First-principles data

Within HSE06+D3, kesterite-type ZnCu2GeTe4 is found to have a bulk modulus in HSE06 of 60 GPa, a shear modulus in HSE06 of 27 GPa, a Young's modulus in HSE06 of 70 GPa, a mean sound speed of 2.332 km/s and a shear modulus of the softest plane and direction of 16.8 GPa.
Within HSE06, In2Ra3O5F2 (No. 139) is found to have a bulk modulus in HSE06 of 87 GPa, a shear modulus in HSE06 of 37 GPa and a Young's modulus in HSE06 of 97 GPa.
Within HSE06, Ni2Te3O8 (No. 15) is found to have a bulk modulus in HSE06 of 53 GPa, a shear modulus in HSE06 of 35 GPa and a Young's modulus in HSE06 of 87 GPa.
ScZn2SbO6 (No. 146) was studied in HSE06, where its bulk modulus in HSE06 equals 188.4 GPa, its shear modulus in HSE06 equals 86 GPa and its Young's modulus in HSE06 equals 224 GPa.
Within HSE06, La2SnS5 (Pbam) is found to have a bulk modulus in HSE06 of 78 GPa, a shear modulus in HSE06 of 38 GPa and a Young's modulus in HSE06 of 97 GPa.
CaCrO4 (I41/amd) was studied in HSE06, where its bulk modulus in HSE06 equals 72.9 GPa, its shear modulus in HSE06 equals 30 GPa and its Young's modulus in HSE06 equals 80 GPa. In the lab, CaCrO4 (I41/amd) shows a bulk modulus of 103.7 GPa.
Within HSE06, Y2CTe (No. 166) is found to have a bulk modulus in HSE06 of 91.9 GPa, a shear modulus in HSE06 of 62 GPa and a Young's modulus in HSE06 of 151 GPa.
ordered ZnSiAs0.5P1.5 (No. 5) was studied in HSE06, where its bulk modulus in HSE06 equals 88 GPa, its shear modulus in HSE06 equals 55 GPa and its Young's modulus in HSE06 equals 136.3 GPa.
Within HSE06, M'-type ytterbium orthotantalate is found to have a bulk modulus in HSE06 of 129 GPa, a shear modulus in HSE06 of 70 GPa and a Young's modulus in HSE06 of 179 GPa.
Within HSE06, double perovskite Ba2ScNbO6 (Fm-3m) is found to have a bulk modulus in HSE06 of 161.2 GPa, a shear modulus in HSE06 of 101 GPa and a Young's modulus in HSE06 of 251 GPa.
Within HSE06, CuNaSe2 (No. 58) is found to have a bulk modulus in HSE06 of 28.3 GPa, a shear modulus in HSE06 of 13 GPa and a Young's modulus in HSE06 of 33 GPa.
Within HSE06, Ga2Zn3Te6 (No. 5) is found to have a bulk modulus in HSE06 of 36 GPa, a shear modulus in HSE06 of 21.7 GPa and a Young's modulus in HSE06 of 54 GPa.